Calculated properties

Compound	Symmetry	Method	Result
SrLaNbVO6	Pc	r2SCAN+U	magnetization M 0.00 μ_B/atom
Tb₄Ba₃O₉	R32, rhombohedral	r2SCAN meta-GGA	density 7.15 g/cm^3; signed distance to the hull of all other phases (positive above) 26 meV per atom
Ge₂SiH₂SeCl₂	P2₁/c, monoclinic	HSE06 hybrid DFT	computed smallest direct gap 1.87 eV; computed electronic band gap Eg with SOC included 1.79 eV
Al₄Ru	Cmmm, orthorhombic	r2SCAN meta-GGA	density 4.28 g/cm^3; cohesive energy Ec 4.47 eV atom⁻¹; N(EF) 0.391 per eV per atom